crystal & case & theory & remark & result \\
\hline
W(NtBu)2(NMe2)2 adsorbed on amorphous Al2O3 with 7.2 F per nm² & coverage 0.45 per nm², intact & r2SCAN+rVV10 & one small patch, and a learned potential made the glass; the surface is metastable, as it has a lower form & shortest bond from adsorbate N to surface Al 2.00 Å; largest Δd(W-N) on adsorption 0.152 Å; largest Δd(C-N) on adsorption 0.061 Å \\
NH$_{2}$/D0_23-ZrAl$_{3}$(110) (Al-terminated) & - & rev-vdW-DF2 & - & shortest N–Al bond length between adsorbate and surface 1.99 Å; length of the N–H bond in the adsorbed state 1.03 Å \\
Al(Me-amd)(CH3)2 adsorbed on Al/Cu-terminated η2-CuAl(001) (axes b < c < a) & Me-amd: N,N'-dimethylacetamidinate & rev-vdW-DF2 & - & shortest N–Al bond length between adsorbate and surface 2.00 Å; shortest C–Al bond length between adsorbate and surface 2.07 Å; longest Al-C bond length in the adsorbate 2.49 Å; length of the Al–N bond in the adsorbed state 1.99 Å; longest C-N bond length in the adsorbate 1.56 Å; d_C–C of the adsorbed species 1.53 Å \\